Crystal, Symmetry, Case, Method, Result, experimental value
metacinnabar (HgS), -, -, PBEsol, shear modulus (Hill average) 15.77 GPa; Young's modulus (Hill average) 43.51 GPa; elastic constant C11 71.12 GPa; elastic constant C12 54.84 GPa; elastic constant C44 24.50 GPa; Poisson's ratio (Hill average) 0.380, "C11 81.3 GPa (β, 300 K), C12 62.2 GPa (β, 300 K), C44 26.4 GPa (β, 300 K)"
wurtzite AlAs, P63mc, on the lattice of GaAs, LDA, shear modulus (Hill average) 39.70 GPa; Young's modulus (Hill average) 101.6 GPa; elastic constant C11 135.8 GPa; elastic constant C12 54.18 GPa; elastic constant C13 39.08 GPa, "unstrained AlAs (F-43m): shear modulus 42.4 GPa, Young's modulus 116 GPa"
monoclinic Mg₂CdCl₆, C2/m, -, PBE+D3(BJ), shear modulus (Hill average) 11.65 GPa; Young's modulus (Hill average) 29.76 GPa; Poisson's ratio (Hill average) 0.277, -
Ga3InN4, I4/mmm, -, PBEsol, shear modulus (Hill average) 130.3 GPa; Young's modulus (Hill average) 324.2 GPa; elastic constant C11 320.4 GPa; elastic constant C12 148.3 GPa; elastic constant C13 154.8 GPa; elastic constant C33 345.9 GPa, -
hexagonal ordered Hg₀.₅Zn₀.₅Te, P6₃mc, -, MACE-MPA-0+D3(BJ) (machine-learned potential), shear modulus (Hill average) 15.64 GPa; Young's modulus (Hill average) 42.08 GPa; elastic constant C11 67.65 GPa; elastic constant C12 39.11 GPa; elastic constant C13 29.38 GPa; elastic constant C33 77.81 GPa, -
cubic CaTiO3, Pm-3m, -, PET-OMat-S (machine-learned potential), shear modulus (Hill average) 101.2 GPa; Young's modulus (Hill average) 254.1 GPa; elastic constant C11 326.3 GPa; elastic constant C12 97.23 GPa; elastic constant C44 93.11 GPa; Poisson's ratio (Hill average) 0.256, "CaTiO3 (perovskite, Pnma): shear modulus 104 GPa, Poisson's ratio 0.25"
rhombohedral VWCP, R3m, -, PET-OMAD-S (machine-learned potential), shear modulus (Hill average) 80.24 GPa; Young's modulus (Hill average) 215.5 GPa; elastic constant C11 336.7 GPa; elastic constant C12 127.2 GPa; elastic constant C13 199.6 GPa; elastic constant C33 344.6 GPa, -
monoclinic YSc₄InN₆, Cm, -, r2SCAN, shear modulus (Hill average) 134.7 GPa; Young's modulus (Hill average) 328.9 GPa; Poisson's ratio (Hill average) 0.221; longitudinal speed of sound in a polycrystal 8.408 km/s; transverse speed of sound in a polycrystal 5.029 km/s, -
AlRhCo2, R-3m, -, MACE-MPA-0 (machine-learned potential), shear modulus (Hill average) 85.27 GPa; Young's modulus (Hill average) 220.3 GPa; elastic constant C11 297.3 GPa; elastic constant C12 110.7 GPa; elastic constant C13 103.7 GPa; elastic constant C33 363.9 GPa, -
In2PSb, P3m1, -, PBE, shear modulus (Hill average) 22.13 GPa; Young's modulus (Hill average) 56.97 GPa; elastic constant C11 74.80 GPa; elastic constant C12 32.83 GPa; elastic constant C13 23.32 GPa; elastic constant C33 93.23 GPa, -
Ta3WO8, Cmmm, -, PET-OMat-S (machine-learned potential), shear modulus (Hill average) 94.53 GPa; Young's modulus (Hill average) 247.9 GPa; Poisson's ratio (Hill average) 0.311; longitudinal speed of sound in a polycrystal 5.973 km/s; transverse speed of sound in a polycrystal 3.128 km/s; elastic Debye temperature 452.0 K, -
orthorhombic Sn₂GeSiO₈, Cmmm, -, PBEsol, shear modulus (Hill average) 116.6 GPa; Young's modulus (Hill average) 298.4 GPa, -